First-principles data

Task: estimate the RPBE on r2SCAN geometries result for V migration by the interstitial mechanism in Ta2N [P-31m] (remark: not checked against measurements).
Answer: activation energy for migration within the (001) plane 0.81 eV, 3D migration barrier 0.93 eV and formation energy of the highest transition state for V migration, referenced to bulk V 7.11 eV

Task: estimate the PBEsol ΔSCF on HSE06 geometries result for a Si atom (bonded to 1 H at 1.51 Å, 1 O at 1.65 Å and 2 Si at 2.39 to 2.42 Å; bonded to the added H; 0.1 Å into the Si from the interface) at an O vacancy with added 2 H (charge 0; at the interface) in a stack of (001)Si/HfO2 structure (remark: atoms' shifts narrowly missed their lab check; one small model of the interface; the frozen core made Si's shifts 12% too large in test molecules).
Answer: Si 2p chemical shift relative to the same atom in the absence of the defect -0.58 eV, Si 2p binding-energy shift excluding final-state screening, vs. the same atom with no defect -0.44 eV and final-state (screening) contribution to the Si 2p binding energy shift relative to the same atom in the defect-free structure -0.14 eV